First-principles data

compound	symmetry	functional	result
La2Au4GeBi	P-3m1, #164	r²SCAN	Im ε_inter at ħω = 3 eV 13; Im ε_inter at ħω = 5 eV 6.7
Sc6Sn2CO	Fm-3m, #225	r²SCAN	Im ε_inter at ħω = 3 eV 16; Im ε_inter at ħω = 5 eV 9.1
BaGa4Ge3	P4/mmm, #123	r²SCAN	Im ε_inter at ħω = 0.5 eV 46; Im ε_inter at ħω = 0.75 eV 33; Im ε_inter at ħω = 1 eV 36; Im ε_inter at ħω = 1.25 eV 34; Im ε_inter at ħω = 1.5 eV 28; Im ε_inter at ħω = 2 eV 18
TiCu6Zn5	Cmmm	r²SCAN	Im ε_inter at ħω = 3 eV 11; Im ε_inter at ħω = 5 eV 8.4
HoPt2In	P63/mmc, #194	r²SCAN	Im ε_inter at ħω = 3 eV 9.9; Im ε_inter at ħω = 5 eV 7.7
CaAg2Zn	Cmcm, #63	r²SCAN	Im ε_inter at ħω = 3 eV 2.9; Im ε_inter at ħω = 5 eV 4.3
Sc3As2	Pnma, #62	r²SCAN	Im ε_inter at ħω = 3 eV 12; Im ε_inter at ħω = 5 eV 8.8
CsOsRhP2	I-4m2, #119	r²SCAN	Im ε_inter at ħω = 0.5 eV 3.0; Im ε_inter at ħω = 0.75 eV 0.98; Im ε_inter at ħω = 1 eV 2.2; Im ε_inter at ħω = 1.25 eV 4.1; Im ε_inter at ħω = 1.5 eV 5.7; Im ε_inter at ħω = 2 eV 12